reaction NiCl* + H* → Ni* + HCl* on Ni/Si-terminated NiSi(010) (axes b < a < c) by rev-vdW-DF2 (remark: the surface itself rearranges) -> TS Ni···Cl distance (bond cleavage) 3.88 Å, Cl–H distance in the transition state, forming bond 1.56 Å, modulus of the imaginary harmonic frequency of the transition structure on a rigid slab 274 1/cm, q_Bader(ads) at the TS -0.63 e, zero-point energy correction to the forward activation energy -0.11 eV
the reaction N2H4* → NH2NH* + H* on Ru(10-15) precovered with 5.9 C2H5 per nm², 1.35 nm² cell by harmonic transition-state theory on optB88-vdW//rev-vdW-DF2 (remark: the same calculation in rev-vdW-DF2 missed its lab check on clean surfaces' barriers; the layer rearranges into a lower form than its reference; the layer rearranges into a higher form than its reference, and a lower one may exist; the layer has a lower arrangement that the search missed; the barrier may be too high, as the path starts above the reactants' lowest state; the search may have missed a lower arrangement of the layer) -> log10(k_rev/s⁻¹) at 300 °C, per site at unit coverages 1.8